Crystal; System; Functional; Remark; Result
gas-phase oxidative addition Ir(MeCp) + CH3OH → IrH(CH3O)(MeCp); -; ωB97X-D3(BJ); -; "entropy of activation along the spin-triplet route from free reactants at 298 K (1 bar standard state) -168.6 J/(mol K); vibrational zero-point energy of the triplet transition state relative to that of the isolated reactants -6.9 kJ mol⁻¹"
phosphosilicate glass (P/Si molar ratio 0.125, simulated as Si32P4O74); one NO molecule, static, min.-energy site, 1 cell, d(center–nearest atom) = 2.77 Å in pristine glass, min. contact d(N···O) = 2.64 Å; r2SCAN+rVV10; "the glass is a bond-switching model; the search can miss sites where the gas takes an electron or reacts"; "highest harmonic vibrational wavenumber of the guest in the rigid glass 1970 cm^-1; guest harm. vib. freq. (2nd highest, glass fixed) 200 cm^-1; 3rd highest harmonic normal-mode frequency of the gas species with the glass network fixed 140 cm^-1; 4th largest harmonic wavenumber of the guest species with the host immobilized 80 cm^-1; 5th largest harmonic wavenumber of the guest species with the host immobilized 60 cm^-1; 6th largest harmonic wavenumber of the guest species with the host immobilized 50 cm^-1"
amorphous multicomponent oxide with In, Ga and Zn cations in a mole ratio of 1:2:1; "O atom (bonded to 1 In and 2 Ga; 3.94 Å from the defect) at an O vacancy holding two H (charge +2; as one H on metal and a hydroxyl; the missing O was bonded to 1 Ga and 3 Zn; nearest metals Zn at 1.8 Å, Zn at 1.9 Å, Zn at 2.1 Å, Ga at 2.4 Å and In at 3.4 Å)"; LAK on r2SCAN geometries; "such values missed their lab check; a learned potential made the glass"; ¹⁷O quadrupolar coupling constant C_Q 6.04 MHz
bare W(100) slab; one impact of a neutral 8 eV He atom, incident along the normal, on a line that passes 0.93 Å from W at the top and 1.44 Å from W 1.5 Å below the top, slab at 0 K, at the moment of the greatest force on the projectile; r²SCAN; "not checked against measurements; one trajectory, not a mean"; E_pot relative to the resting slab plus the isolated projectile 4.87 eV
reaction YI(g) → Y(g) + I(g); -; PBE0-D3(BJ)//ωB97X-D3(BJ); "not checked against measurements; includes a large, rough spin-orbit shift; an atom's spin-orbit lowering may be too small"; bond dissociation energy at 0 K 3.60 eV
H3O⁺-mediated Si–N bond hydrolysis in Si(CH3)2(NH2)–NHSiH3 (SiCN cluster model) in aqueous solution; associative pathway, 3 additional explicit waters, etchant concentration 1 mol/L; B3LYP-D4/C-PCM; "this method missed its lab check; ωB97M-V's Si-N barriers are far below those from measured etch rates"; G(top) − G(bottom) at 25 °C for the two points that set the ωB97M-V barrier 64.1 kJ mol⁻¹
Al(C2H5)2(acac) adsorbed on Al-terminated θ-CuAl2(001); acac: acetylacetonate; rev-vdW-DF2; this method missed its lab check; "Ead (negative = bound) -2.01 eV; ΔEf [Al(s), CH4(g), H2O(g), H2(g) reference] 4.22 eV"
P21/c Hf0.5Zr0.5O2 with 6.25% of the cations replaced by Ge; lattice-matched to the polar phase's (111) plane under 0% biaxial strain, own minimum-energy orientation, cation disorder from a single Hf15Zr15Ge2O64 SQS; r2SCAN+rVV10; the monoclinic phase is strongly distorted; "V/N_cation 34.97 Å^3; in-plane film stress, averaged over the two in-plane directions (tensile > 0) 3.8 GPa"
InGaZnO4 (amorphous, low density, 4.75 g/cm³); "Zn atom (bonded to 4 O; 2.47 Å from the defect) at interstitial H (charge -1; as a hydroxyl; nearest metals Ga at 2.3 Å, Zn at 2.5 Å, Ga at 2.7 Å, Ga at 2.8 Å and Zn at 3.0 Å)"; r²SCAN; "not checked against measurements; a learned potential made the glass; it may ionize in a larger cell; metals trap two of the electrons, and in HSE06 such forms are almost never as stable as charge +1; includes a lasting rearrangement of the glass; without the cell's charged background, about 0.2 eV higher per unit of positive charge; with the core hole its sign may differ"; "Zn 1s BE shift (initial state only) vs. mean Zn BE of the defect-free film -0.97 eV; initial-state zinc 1s core-electron binding energy minus that of the same atom without the defect -0.34 eV"
a Si dangling bond (backed by three C) near the interface of Al2O3 on 4H-SiC(0001); 0.9 Å into the 4H-SiC from interface 1, the Si face, (0001), of 4H-SiC against Al2O3; HISS; "one site in one model; the same calculation in HSE06 failed its lab check"; disproportionation energy U_eff for 2 D^q → D^(q+1) + D^(q−1), q = 0 1.07 eV
an isolated pair of neutral Nb and I atoms; lowest electronic state found, relative to the separate atoms; scalar-relativistic PBE0; not checked against measurements; "energy relative to the separated atoms at R = 0.35 Å 8435.7 eV; energy relative to the separated atoms at R = 0.4 Å 5791.5 eV; energy relative to the separated atoms at R = 0.45 Å 4160.7 eV; energy relative to the separated atoms at R = 0.5 Å 3096.7 eV; energy relative to the separated atoms at R = 0.6 Å 1786.9 eV; energy relative to the separated atoms at R = 0.7 Å 1039.6 eV"
H atom transfer from adsorbed CH3NHCH2 to the Si-terminated CoSi2(111) surface, leaving CH3NHCH*; -; RPBE//rev-vdW-DF2; -; activation barrier relative to the adsorbed reactant 0.47 eV
gaseous SrCp2; name: bis(cyclopentadienyl)strontium; PBE0-D3(BJ)//ωB97X-D3(BJ); not checked against measurements; "vertical ionization energy 7.54 eV; adiabatic IP 7.28 eV; adiabatic electron affinity EA_ad 0.36 eV; vertical detachment energy of the anion 0.48 eV"
gas-phase reaction HCl + Si(OH)3(Si(OH)3) → SiH(OH)3 + SiCl(OH)3; "second reactant: a molecular model of an oxygen vacancy, which is an Si-Si bond; surface modeled: silica"; PW6B95-D3(BJ)//ωB97X-D3(BJ); not checked against measurements; H(TS) − H(separated reactants) at 298 K on the singlet (S = 0) surface 72.9 kJ mol⁻¹
gaseous WO(NMe2); name: (dimethylamido)oxotungsten; ωB97M-V//ωB97X-D3(BJ); "a ground state's spin is unsure; spin-contaminated"; energy change of the cation on relaxation from the neutral geometry -0.57 eV
gaseous Co(tmeda); name: (tetramethylethylenediamine)cobalt; ωB97M-V//ωB97X-D3(BJ); "not checked against measurements; a ground state's spin is unsure"; "adiabatic IP 4.28 eV; adiabatic electron affinity for forming the anion as weakly bound fragments 0.16 eV"